We ran HSE06, with the vacuum from r2SCAN+rVV10 on the (001) surface plane of tetragonal ScOBr (P4/nmm) and found that its ionisation energy by HSE06 is 8.01 eV and its electron affinity by HSE06 at the most stable face is 4.46 eV.

We ran r2SCAN on the (001) surface plane of tetragonal RbNi2As2 (rubidium nickel arsenide) (I4/mmm) (NM calculation) and found that its surface energy is 0.38 J/m².

We ran r2SCAN+rVV10 on the (0001) surface plane of rhombohedral AcPaO4 (actinium protactinium oxide) (R-3m) and found that its surface energy is 0.94 J/m².

When orthorhombic SrO2 (strontium oxide) (Immm) is calculated with r2SCAN, the net moment is 0.00 μB per atom.

When Ge: the Ge(001) surface with 3 P and 3 H added, structure 1bff27 is calculated with r2SCAN, the energy from the start is 0.16 eV.

We ran VASP (PBE+U) on the barium–oxygen complex in 10 nm thick Ga17In19N36 and found that its level above the valence edge is 0.6001 eV, its log10 of the SRH lifetime is -8.61 s and its internal quantum efficiency at 1000 A/cm² is 16.4 %.

We ran r2SCAN+D4 on ZrOF (P21/c) and found that its net moment is 0.00 μB per atom.

We ran our DFT code (r2SCAN) on ZnTe:As (1% CdTe, [As] = 10^17.5 cm⁻³, growth temperature 700 °C, anion share 0) (remark: an upper limit) and found that its log10 of the compensating charge per cm³ is 12.

We ran PBE on the (110) surface plane of L21 Ni2ZrAl (NM calculation) and found that its work function is 3.85 eV.

When hexagonal GaP is calculated with r2SCAN, the net moment is 0.00 μB per atom.

We ran r2SCAN on scheelite-type CaZnF4 and found that its density is 3.97 g/cm³, its energy above competing phases is 13 meV/atom and its cohesive energy is 4.56 eV/atom.

When Cu3Au-type Pd3Sn is calculated with r2SCAN, the density is 11.35 g/cm³, the energy above competing phases is -41 meV/atom, the cohesive energy is 4.39 eV/atom and the states at Fermi level is 0.21 per eV per atom.

We ran r2SCAN on trigonal Ba5Ta2Nb2O15 (barium tantalum niobium oxide) (P-3m1) and found that its density is 7.09 g/cm³, its energy above competing phases is 8 meV/atom and its cohesive energy is 6.65 eV/atom.

When the (102) surface of NiS2 (C2/c) (no spin) is calculated with r2SCAN+rVV10, the work function is 5.24 eV.

When cubic MoSI (F-43m) is calculated with HSE06+D3, the calculated band gap is 1.88 eV.

We ran LDA on tetragonal Mo5SiSb2 (I4/mcm) (compare: mixture) and found that its volume in LDA is 15.76 Å³ per atom and its formation energy in LDA is 0.036 eV per atom.

We ran r2SCAN on Na2Si4O9 (P1) and found that its energy of formation is -2.81 eV per atom.

When trigonal PbAs2O6 (P-31m) is calculated with r2SCAN (remark: no self-trapped carrier was found), the hole self-trapping energy is 0.00 eV.

When Li2CeP2 (P-3m1) is calculated with r2SCAN, the energy of formation is -1.15 eV per atom.

We ran our DFT code (r2SCAN) on GaAs:Be (40% GaP, [Be] = 10^18.7 cm⁻³, growth temperature 600 °C, anion share 0.7) and found that its log10 of the holes per cm³ is 18.70, its log10 of the compensating charge per cm³ is 12.04 and its supersaturation is -0.397 eV.

When rhombohedral KLiY2O4 (potassium lithium yttrium oxide) (R3m) is calculated with r2SCAN, the volume is 14.7 Å³ per atom.

When scheelite-type AgTcO4 is calculated with DD-r2SCANH with spin-orbit coupling, the calculated band gap is 3.15 eV.

When 1.4 µm of Al4AsSb3, doped to 2.2e16 cm⁻³ is calculated with band-to-band tunnelling in the simulated diode, from HSE06-matched PBE bands (remark: an upper limit), the log10 of the tunnelling current at breakdown is -20 A/cm².

When the (111) surface plane of cubic Li3Bi intermetallic (Fm-3m) is calculated with HSE06, with the vacuum from r2SCAN+rVV10, the ionisation energy by HSE06 at the most stable face is 2.87 eV and the electron affinity by HSE06 is 1.99 eV. Experiment gives Li3Bi (Fm-3m) an ionisation energy of 3.6 eV (photoemissive threshold).